Calculated properties

We ran DFT-PBEsol on intermetallic ScCoPtAg (#47) (remark: doubtful: the cell and its end members may not have kept one structure) and found that its ΔH_mix relative to ScPt2Ag (P4/mmm) and ScCo2Ag (P4/mmm) is 6.120 meV atom⁻¹.